Within r²SCAN + T-matrix and Boltzmann transport, Ba on C's site in C (space group Fd-3m) (charge +2, 2 unpaired electrons, no free-carrier scattering) (remark: this method missed its lab check on dopants that give free carriers; leaves out scattering by the defect's spin or reorientation; rough, as it's largely extrapolated to long waves) is found to have a lattice thermal conductivity at 300 K (1e21 defects/cm³) of 81.2 W/(m K).
HfCp2Cl2 adsorbed on hydroxylated monoclinic ZrO2(-111), with 4.5 bridging OH per nm² (molecularly adsorbed at 0.75 per nm²) was studied in HSE06-D3//r²SCAN+rVV10 (remark: not checked against measurements; partly dissociated, with a bond stretched by over 18%; at best metastable, as a reacted form is lower in r2SCAN+rVV10; a bond of the surface opens), where its adsorption energy (negative if bound) equals -2.16 eV.
A neutral Bi atom on Si's site in clean Si(001)-2×1, strained by +3.0% in its plane (2.51 nm² cell) was studied in r²SCAN+rVV10 (remark: this method missed its lab check; a bare dimer is flat rather than buckled in some state; a structure isn't fully relaxed; on this stretched face a flat dimer may be lower; the reference has a trapped carrier, so it depends on that one's depth), where its segregation energy from the ninth atomic layer to the top atomic layer (negative if favourable) equals -2.01 eV.
Within ωB97X-D3(BJ), the reactant complex of the gas-phase abstraction Pt(CH3)3Cp + CH3 → Pt(CH2)(CH3)2Cp + CH4 (calculated as a doublet) is found to have a C-H distance (bond that the reaction breaks) of 1.10 Å, a C-H Mayer bond order (bond that the reaction breaks) of 0.95, a C-H distance (bond that the reaction forms) of 3.07 Å and a C-H Mayer bond order (bond that the reaction forms) of 0.00.
Within ωB97M-V//r²SCAN+rVV10, W(NtBu)2(NMe2)2 adsorbed on bare β-Ga2O3(010) (coverage 0.49 per nm², intact) (remark: not checked against measurements; the surface is metastable, as it has a lower form) is found to have an adsorption energy (negative if bound) of -4.65 eV.
a single Al adatom on Ta(110) under 3% of biaxial tension was studied in transition-state theory on r²SCAN+rVV10 (remark: not checked against measurements), where its rate per path of hopping in the easiest direction (25 °C) equals 8400 s⁻¹, its rate per path of hopping in the easiest direction (100 °C) equals 490000 s⁻¹, its rate per path of hopping in the easiest direction (250 °C) equals 5e+07 s⁻¹ and its rate per path of hopping in the easiest direction (400 °C) equals 6.6e+08 s⁻¹.
the aqueous cleavage of the Sn-O bond of Sn(OH)2F-OSn(OH)3 (a cluster model of SnO2) by H3PO4 (3 further explicit waters, etchant at 1 mol/L, a path on which the metal first binds the new group) was studied in LC-ωPBE-D3(BJ)/SMD//B3LYP-D4 (remark: this method missed its lab check; rough, as its top isn't a saddle; the metal has fewer neighbors than in many solids, so may react far more easily than its film; the metal may hold too few waters; ωB97M-V's barriers on metals are below measured ones; forms with a further bridge, which can be much lower, were left out), where its Gibbs energy barrier at 25 °C (largest rise from the reactants or any minimum reached first) equals 58.8 kJ/mol and its log10 of the Eyring rate per bond in s⁻¹ (25 °C, 1 mol/L of etchant) equals 2.5.
Within r²SCAN, intermetallic NiAl (space group Pm3̄m) (pure shear stress on the (112) plane in the [111̄] direction) (remark: this method missed its lab check; in r2SCAN an instability sets in before the peak) is found to have an ideal shear strength (first peak of the true stress) of 18.2 GPa and a ratio of the ideal strength to the shear modulus of 0.333.
Within r²SCAN+rVV10 on rescaled PBEsol geometries, the (223) facet of titanium nitride (TiN) (space group Fm3̄m) (unreconstructed, vicinal to Ti-terminated (111), lowest-energy step-edge termination (PBEsol, midway chemical potentials), least-coordinated atom N with 3 neighbours, 1.3 excess N atoms per period relative to bulk and terraces) (remark: not checked against measurements; a single point with large forces left, so relaxing it would change the energy; run without spin, though a magnetic state lies lower) is found to have a surface energy (chemical potentials midway between the pure elements' limits) of 3.80 J/m2.
A Ga substitutional on In next to an O self-interstitial in bixbyite In₂O₃ (space group Ia3̄) (charge state +1, C1 symmetry) was studied in PBEsol at r²SCAN's lattice, where its bond length O-O (at the defect) equals 1.365 Å.
Within optB88-vdW//rev-vdW-DF2, COOH on Ru(0001) with 5.9 preadsorbed CH₃ per nm² (surface cell area 1.02 nm²) (remark: the same calculation in rev-vdW-DF2 missed its lab check on clean surfaces) is found to have a formation energy (against H2O(g), CH4(g) and H2(g)) of 0.79 eV and a change in adsorption energy from the clean surface (positive if weaker) of -0.17 eV.
the aqueous cleavage of the Si-N bond of Si(NHSiH3)(OH)2-NHSiH3 (a cluster model of silicon nitride) by HF2⁻ with NH4⁺ (3 further explicit waters, etchant at 1 mol/L, its parts already together, associative path) was studied in r²SCAN-D4/SMD//B3LYP-D4 (remark: this method missed its lab check), where its Gibbs energy of the reactant complex relative to the separated reactants (25 °C) equals 9.4 kJ/mol, its Gibbs energy of the first transition state relative to the separated reactants (Si-F forms, 25 °C) equals 41.0 kJ/mol, its Gibbs energy of the first intermediate relative to the separated reactants (adduct, 25 °C) equals 26.9 kJ/mol, its Gibbs energy of the second transition state relative to the separated reactants (H transfer, 25 °C) equals 29.3 kJ/mol, its Gibbs energy of the second intermediate relative to the separated reactants (adduct, 25 °C) equals -5.6 kJ/mol and its Gibbs energy of the third transition state relative to the separated reactants (Si-N breaks, 25 °C) equals 1.8 kJ/mol.
gaseous WCl(OH) (name: chloro(hydroxo)tungsten) was studied in G0W0@ωB97X-D3(BJ)//ωB97X-D3(BJ) (remark: not checked against measurements; a ground state's spin is unsure), where its binding energy of occupied level 7 (counted from the highest, with levels of like energy grouped) equals 19.0 eV, its binding energy of occupied level 8 (counted from the highest, with levels of like energy grouped) equals 25.0 eV and its binding energy of occupied level 9 (counted from the highest, with levels of like energy grouped) equals 31.6 eV.
An Ir substitutional on Sc in ordered Sc₀.₁₂₅Al₀.₈₇₅N (space group Cm) (atomically ordered alloy) was studied in DD-RSH-CAM (remark: spin-orbit coupling matters here, and is left out; less sure for a partly filled d or f shell), where its transition level above valence band (+2/+1) equals 2.31 eV, its transition level below conduction band (+2/+1) equals 3.69 eV, its transition level above valence band (+1/0) equals 3.00 eV, its transition level below conduction band (+1/0) equals 3.00 eV, its transition level above valence band (0/-1) equals 3.70 eV and its transition level below conduction band (0/-1) equals 2.31 eV.
Within r²SCAN, GB diffusion of Si in fcc Rh, Σ9 (221)[11̄0] symmetric tilt boundary (remark: this method missed its lab check) is found to have an activation energy including any defect formation (along [1-10]) of 0.87 eV, an activation energy including any defect formation (along [11-4]) of 2.63 eV, an activation energy in the easiest direction minus the bulk's of -1.99 eV and an activation energy in the easiest direction minus the bulk's, plus the segregation energy of -2.54 eV.
Within r²SCAN, an O atom (bonded to 1 In and 3 Zn; 3.15 Å from the defect) at an O vacancy holding one H (charge +1; as H on metal; the missing O was bonded to 4 Zn; nearest metals Zn at 1.9 Å, Zn at 2.0 Å, Zn at 2.0 Å, Zn at 2.6 Å and In at 3.0 Å) in amorphous In-Zn-O with In:Zn = 1:5 (remark: not checked against measurements; a learned potential made the glass; without the cell's charged background, about 0.2 eV higher per unit of positive charge; with the core hole its sign may differ) is found to have an initial-state O 1s binding-energy shift (relative to its element's mean in the defect-free film) of 0.36 eV and an initial-state O 1s binding-energy shift (relative to the same atom without the defect) of 0.12 eV.
Within a collision-limit estimate on ωB97M(2)//PBE0-D3(BJ), the gas-phase reaction TiMe(OMe)3 → Ti(OMe)3 + Me (remark: not checked against measurements) is found to have a log10 of an upper bound on the high-pressure rate constant in s⁻¹ (200 °C) of -7.7, a log10 of an upper bound on the high-pressure rate constant in s⁻¹ (300 °C) of -3.1 and a log10 of an upper bound on the high-pressure rate constant in s⁻¹ (400 °C) of 0.2.
interstitial H near the interface of Si3N4 on the polar faces of Al0.25Ga0.75N (0.1 Å into the amorphous Si3N4 from interface 2, the N face, (000-1), of Al0.25Ga0.75N against Si3N4, bonded to 1 N at charge +1, bonded to 1 Si at charge -1) was studied in HSE (remark: one site in one model; includes a wider rearrangement of the stack; its depth differs with its charge; this method missed its lab check), where its transition level above valence band of Al0.25Ga0.75N (+1/-1) equals 3.49 eV, its transition level below conduction band of Al0.25Ga0.75N (+1/-1) equals 0.23 eV, its transition level above valence band of amorphous Si3N4 (+1/-1) equals 3.00 eV and its transition level below conduction band of amorphous Si3N4 (+1/-1) equals 1.45 eV.
Within PBEsol ΔSCF on r²SCAN geometries, N on S's site next to Ta on Mo's site in 2H-MoS2 (space group P63/mmc) (2H polytype, at the measured lattice, charge 0, atom: Mo with 1 N at 2.00 Å and 5 S at 2.40 to 2.43 Å, 2.0 Å from the defect) (remark: such values missed their lab check, which had only other elements) is found to have a core-level Mo 3d binding-energy shift (relative to the perfect crystal) of -0.12 eV.
Within ωB97X-D3(BJ), the product complex of the gas-phase abstraction V(N(CH3)2)4 + OH → V(CH3NCH2)(N(CH3)2)3 + H2O (triplet) is found to have a C-H distance (bond that the reaction breaks) of 3.11 Å, a C-H Mayer bond order (bond that the reaction breaks) of 0.00, a O-H distance (bond that the reaction forms) of 0.98 Å and a O-H Mayer bond order (bond that the reaction forms) of 0.96.
substitutional Mg on the Ti site at the 180° domain wall lying in the (100) plane of tetragonal BaTiO₃ (epitaxially strained to SrTiO₃ (a and b fixed), charge state q = -2, defect at fractional coordinates (0.5, 0.5, 0.5) of the non-polar parent cell, one defect per 65 Å² of wall, planar wall motion) was studied in PBEsol on r²SCAN+rVV10 geometries (remark: not checked against measurements; the defect partly reverses its neighbours; uncorrected for its images' field, which can attract the wall), where its barrier for the wall to step through the defect (easier direction) equals 0.129 eV, its barrier for the wall to step through the defect (harder direction) equals 0.129 eV, its highest overall climb for the wall to pass the defect (easier direction) equals 0.369 eV and its highest overall climb for the wall to pass the defect (harder direction) equals 0.369 eV.
Within r²SCAN+rVV10 + harmonic transition-state theory on rescaled rev-vdW-DF2 geometries and vibrations, inward diffusion of C at the Al/Ru-terminated RuAl(110) surface (1.3 C atoms/nm², from its most stable site up to 2.15 Å deep to that 2.15 to 4.3 Å deep) (remark: not checked against measurements; the slab may have a lower magnetic state) is found to have a log10 of the rate constant in s⁻¹ (200 °C) of -4.5, a log10 of the rate constant in s⁻¹ (300 °C) of -1.4 and a log10 of the rate constant in s⁻¹ (400 °C) of 0.7.
F-43m AlP containing 7.6×10²⁰ cm⁻³ of Mg_Al defects (3.12% of Al sites) (neutral dopants in a periodic supercell, undoped r2SCAN lattice parameters, without SOC) was studied in LAK on r²SCAN geometries (remark: the same calculation in HSE06 missed its lab check), where its optical effective mass (undoped host with as many holes in rigid bands) equals 0.671 m_e and its unscreened plasma energy (undoped host with as many holes in rigid bands) equals 1.25 eV.
The band of the antisymmetric Cu-O stretch of O bonded to three Cu and Hf (one mode per cell) at the reacting site after the step HfCl4 → HfCl3* + Cl* on Cu₂O(111), clean surface (cell area 1.2 nm²) was studied in rev-vdW-DF2 (remark: such values missed their lab check in r2SCAN+rVV10; another termination may be more stable; the product may have lower forms), where its harmonic wavenumber equals 512 cm-1.